Task: estimate the r2SCAN meta-GGA result for monoclinic zirconium titanium nitride Zr2Ti3N5 (C2/m, #12) (external pressure of 4.5 GPa).
Answer: lattice constant a 10.27 Å, lattice constant b 3.092 Å, lattice constant c 7.571 Å, density 6.286 g/cm³, mean distance to the nearest neighbour 2.118 Å and shortest distance from Zr to its first shell of neighbours 2.185 Å

Q: What does MACE-MPA-0 (machine-learned potential) give for trigonal Mg2TiO4 (magnesium orthotitanate) (P-3m1, #164)?
A: The formation energy is -2.94 eV per atom.
In experiments on Mg2TiO4 (Fd-3m), the formation enthalpy is -2164 kJ/mol (298 K).

Q: What does DFT (PBEsol) give for CaGaScN2 (R3m)?
A: The density is 4.373 g/cm³, the mean distance to the nearest neighbour is 2.168 Å, the lattice constant a is 3.255 Å, the lattice constant c is 22.69 Å and the mean distance from the Ga site to its 3 nearest neighbours is 2.118 Å.

Q: What does revPBE+D3(BJ) give for Lu4O3Se3 (Cm)?
A: The electron effective mass is 0.66 electron masses.

Task: estimate the DFT (PBE) result for orthorhombic Ni2GeSi (Pmc2_1, #26) (-1% equibiaxial strain in (100)).
Answer: calculated band gap 0.00 eV

Q: What does DFT (PBE) give for tetragonal strontium ruthenium zirconium oxide Sr2RuZrO6 (P4/mmm, #123) (external pressure of 8 GPa)?
A: The density of states within about 0.2 eV of the Fermi level is 0.285 states/eV per atom.

Q: What does GLLB-SC give for cubic magnesium zinc oxide Mg3ZnO4 (Pm-3m, #221)?
A: The calculated band gap is 4.27 eV.

Task: estimate the SevenNet-0 (machine-learned potential) result for tetragonal SnZrSrPbO6 (P4/mmm, #123) (external pressure of 2.5 GPa).
Answer: volume 14.2 Å³ per atom

Q: What does DFT (PBEsol) give for yellow-phase cesium lead iodide (under +1.2% shear between [001] and [010])?
A: The mean distance to the nearest neighbour is 3.290 Å, the shortest distance from I to its first shell of neighbours is 3.079 Å and the longest distance from I to its first shell of neighbours is 3.337 Å.

Task: estimate the HSEsol result for a sheet of In2GaAl3S9 (on the lattice of In2GaSb3S9).
Answer: calculated band gap 2.89 eV

Q: What does DFT (PBEsol) give for cubic TiSe2 (titanium diselenide) (Fm-3m, #225) (external pressure of 2 GPa)?
A: The magnetic moment is 0.13 μB per atom.

Task: estimate the r2SCAN meta-GGA result for trigonal CdS (cadmium sulfide) (P3m1, #156) (+3% (0001) biaxial strain, out-of-plane dimension fixed).
Answer: hole mass (harmonic mean over directions) 0.384 m_e, energy relative to the unstrained cell 17.32 meV/atom and mean in-plane stress, positive in tension 3.699 GPa
Measurements on unstrained CdS (P63mc) find a hole mass of 0.8 m_e (300 K).

Q: What does CHGNet 0.3.0 (machine-learned potential) give for HfO2 (P42/nmc) (-1% biaxial strain in the (001) plane)?
A: The lowest optical phonon at the zone centre (negative if imaginary) is -103.5 cm⁻¹.

Q: What does DFT (PBEsol) give for rhombohedral cadmium manganese selenide CdMnSe2 (R-3m, #166) (-1.2% equibiaxial strain in (0001))?
A: The volume is 20.4 Å³ per atom.

Task: estimate the PET-OMat-S (machine-learned potential) result for a sheet of WMoTe4 (+1.5% uniaxial strain along a shortest lattice vector).
Answer: energy relative to the unstrained cell 1.884 meV/atom and uniaxial stress, positive in tension 1.085 N/m

Task: estimate the DFT (PBE) result for Ga3AlN4 (Cmmm) (remark: doubtful).
Answer: hole mass (harmonic mean over directions) 0.704 m_e